Computed values

| crystal | symmetry | case | functional | remark | result |
|---|---|---|---|---|---|
| NaAgGa2Se4 | I-4 | - | SOGGA | - | enthalpy of formation -0.6 eV per atom |
| Cu2Al2S3Se | C2 | Pb at the Al position (Pb(Al)), substituted fraction x = 1/8 | hybrid DFT (HSE06) | - | computed maximum gap around the Fermi energy 1.623 eV; computed ε(lowest unoccupied) − ε(highest occupied) 0.000 eV |
| Ti3Ir | Immm | neutral Ti monovacancy (V(Ti)) (site 1 of 2), periodic cell with 36 atoms | hybrid DFT (HSE06) | - | density of states within about 0.4 eV of the Fermi energy 0.731 states/eV per atom |
| MnRu5Ga4 | P4/mmm | - | DFT-PBEsol | - | net magnetic moment μ 0.2 μB/atom |
| Co3Pt4Cu | P4/mmm | (110) facet, film thickness 3.8 Å | HISS | doubtful: it includes the strain energy of another functional's geometry | E_surf 2.0 J m⁻² |
| Mg14NbGa | P-6m2 | neutral Mg vacancy (next to 12 Mg), 32-atom cell, from the pure elements | DFT-PBEsol | - | E_f 0.6 eV |
| Ta4AlGe | I422 | (100) surface, 9.4 Å film | DFT (r2SCAN) | - | E_surf 2.8 J m⁻² |
| SrYCr2O8 | I-4m2 | neutral Cr monovacancy (V(Cr)) (site 1 of 2), periodic cell with 36 atoms | DFT-PBEsol | - | density of states within about 0.4 eV of the Fermi energy 0.166 states/eV per atom |
| Ti4CuAl5 | P3m1 | neutral Al monovacancy (V(Al)) (site 5 of 5), 40 atoms per supercell, pure elements as reference | hybrid DFT (HSE06) | doubtful: it includes the strain energy of another functional's geometry | E_f 2.8 eV |
| Zn2ZrF8 | C2/m | - | DFT (r2SCAN) | - | computed lowest direct band-gap energy E_dir 5.591 eV |
| Cd5S4Te | I-4m2 | (100) surface, 4.2 Å film | PET-MAD-S 1.6 (machine-learned potential) | - | E_surf 0.3 J m⁻² |
| In2Al3P5 | Cm | - | hybrid DFT (HSE06) | - | computed maximum gap around the Fermi energy 2.231 eV; computed ε(lowest unoccupied) − ε(highest occupied) 2.231 eV |
| Sc3AgIn2 | P4/mmm | neutral Ag monovacancy (V(Ag)), 24 atoms per supercell, pure elements as reference | DFT-PBEsol | - | E_f 1.5 eV |
| TiNi6Zn | P4/mmm | - | DFT-PBEsol | - | density of states within about 0.4 eV of the Fermi energy 0.964 states/eV per atom; DOS spin polarization near EF -18.16 %; largest on-site spin moment 0.176 Bohr magnetons |
| Ti3Cu2Ga | P4/mmm | (101) facet, film thickness 10.8 Å | HSE12s | - | density of states within about 0.2 eV of the Fermi energy 0.792 states/eV per atom |
| Ba2ZnBi2 | Cmc21 | (100) surface, 4.9 Å film | hybrid DFT (HSE06) | - | E_vac − E_CBM 1.6 eV |